Compound & System & Method & Remark & Result \\
\hline
am-In₂O₃ & O atom (bonded to 4 In at 2.10 to 2.38 Å), quenched sample no. 3, free of defects & LAK on r²SCAN geometries & such values missed their lab check; a learned potential made the glass; the sign means little, as η is near 1 & electric quadrupole coupling constant C_Q of the O-17 nucleus 2.25 MHz \\
InGaZnO₄ (amorphous, low density, 4.75 g/cm³) & O atom (bonded to 4 Zn at 1.90 to 2.03 Å), quenched sample no. 6, free of defects & LAK on r²SCAN geometries & such values missed their lab check; a learned potential made the glass & electric quadrupole coupling constant C_Q of the O-17 nucleus 1.72 MHz \\
amorphous In-Ga oxide (In:Ga = 1:2) & O atom (bonded to 3 Ga; 2.60 Å from the defect) at an O vacancy (charge +2; the missing O was bonded to 1 In and 2 Ga; nearest metals Ga at 1.8 Å, Ga at 2.2 Å, In at 2.7 Å, Ga at 3.5 Å and Ga at 3.5 Å) & r²SCAN & such values missed their lab check; a learned potential made the glass; includes a lasting rearrangement of the glass & electric quadrupole coupling constant C_Q of the O-17 nucleus 6.31 MHz; asymmetry parameter η of the electric field gradient tensor 0.66 \\
amorphous In-Ga-Zn oxide (In:Ga:Zn = 3:2:1) & O atom (bonded to 1 In, 1 Ga and 1 Zn; 2.84 Å from the defect) at an O vacancy holding two H (charge 0; as two H on metals; the missing O was bonded to 2 In and 1 Zn; nearest metals In at 2.0 Å, Zn at 2.3 Å, In at 2.4 Å, Ga at 2.8 Å and Ga at 3.4 Å) & HSE06 on r²SCAN geometries & such values missed their lab check; a learned potential made the glass & electric quadrupole coupling constant C_Q of the O-17 nucleus 4.51 MHz \\
amorphous In-Ga-Zn-O (In:Ga:Zn = 2:1:2) & O atom (bonded to 1 Ga and 3 Zn at 1.91 to 2.05 Å), quenched sample no. 2, free of defects & r²SCAN & such values missed their lab check; a learned potential made the glass & electric quadrupole coupling constant C_Q of the O-17 nucleus -1.33 MHz; asymmetry parameter η of the electric field gradient tensor 0.24 \\
amorphous In-Ga-O with In:Ga = 1:5 & O atom (bonded to 2 Ga; to 3 Ga without the defect; 3.54 Å from the defect) at interstitial H (charge +1; as a hydroxyl; nearest metals Ga at 2.3 Å, Ga at 2.4 Å, Ga at 2.5 Å, In at 3.1 Å and In at 3.2 Å) & HSE06 on r²SCAN geometries & such values missed their lab check; a learned potential made the glass & electric quadrupole coupling constant C_Q of the O-17 nucleus -5.33 MHz \\
amorphous In-Ga-O with In:Ga = 2:1 & O atom (bonded to 1 In and 2 Ga; 2.83 Å from the defect) at interstitial H (charge +1; as a hydroxyl; nearest metals In at 2.6 Å, In at 2.6 Å, In at 2.9 Å, In at 3.2 Å and Ga at 3.4 Å) & HSE06 on r²SCAN geometries & such values missed their lab check; a learned potential made the glass & electric quadrupole coupling constant C_Q of the O-17 nucleus 5.93 MHz \\
amorphous In-Ga-Zn-O (In:Ga:Zn = 3:1:1) & O atom (bonded to 4 In at 2.10 to 2.37 Å), quenched sample no. 3, free of defects & r²SCAN with semicore states & such values missed their lab check; a learned potential made the glass & electric quadrupole coupling constant C_Q of the O-17 nucleus 1.89 MHz \\